Simulation summary

At the DD-PBE0 on HSE06 geometries level, the Sc$_\text{Si}$–F$_\text{i}$ complex in 4H-SiC (4H polytype, charge +1, spin 1/2, on the quasi-cubic site of Si, about Cs symmetry, nucleus: C with 4 Si at 1.87 to 1.90 Å, 2.75 Å from the atom with the most spin, mean of 2 alike) shows an isotropic ¹³C hyperfine coupling constant of 11.3 MHz, a b(¹³C) (where A∥ = a + 2b) of 6.58 MHz and a local spin population from Voronoi analysis of 0.057 electrons.
At the HSE06 at r2SCAN's lattice level, the Ag$_\text{Zn}$–Si$_\text{Zn}$ complex in ZnO (charge +1, C1 symmetry, local vibrational mode: the 2nd highest of 5) (remark: its lab check passed, but had no case like this) shows a ν$_{harm}$ of 842 cm⁻¹.
According to LAK on r2SCAN geometries, Si:Ti (Fd-3m, [Ti] = 7.7×10²⁰ cm⁻³, 1.56% of Si sites) (neutral dopants arranged periodically, fixed undoped r2SCAN cell, without spin-orbit interaction) (remark: not checked against measurements) has a calculated undoped band-gap energy E$_{g0}$ of 1.137 eV and a calculated E$_{g}$ between filled and empty bands (doped supercell, sampled k-points) of 1.033 eV.
At the rev-vdW-DF2 level, the reaction Ti(N(CH3)2)Cl* → Ti(N(CH3)2)* + Cl* on Si/Ti-terminated C54-TiSi2(131) (axes a < b < c) (remark: this method puts whole depositions too far uphill) shows a reaction energy for separately adsorbed reactants and products of 1.04 eV.